First-principles data

At the HSE06 level, an O-site vacancy in trigonal InSiO3 (P-31m, no. 162) (remark: further charges may be stable) shows a (+2/0) defect level above the top of the valence band of 2.46 eV and a (+2/0) defect level below the bottom of the conduction band of 1.89 eV.